| Formula | Theory | Height of Sn above the clean surface's top atoms [Å] | Displacement of Sn from the lattice site [Å] | Distance from Sn to the nearest Ti [Å] | Distance from Sn to the nearest Si [Å] | Bader charge of Sn [e] | Largest displacement of a host atom [Å] |
|---|---|---|---|---|---|---|---|
| substitutional Sn at the Si site 2.6 Å below the Si/Ti-terminated Ti5Si3(0001) surface | rev-vdW-DF2 | -2.53 | 0.05 | 2.68 | 3.02 | -1.33 | 0.19 |